Simulation summary

Al(111) (clean surface), surface Al atom (bonded to 6 Al, and to Cl of the adsorbate; 0.4 Å above the adsorbate-free surface's top heavy atom; one of 2 alike) beside reacted Cl2 (split into 2 × Cl (on Al)), coverage 0.91 × 10¹⁴ cm⁻² | r2SCAN+rVV10 (remark: other products may be lower) | length of the shortest aluminum–aluminum bond: 2.85 angstrom | length of the longest aluminum–aluminum bond: 2.86 angstrom | aluminum–chlorine bond distance to the adsorbate: 2.18 angstrom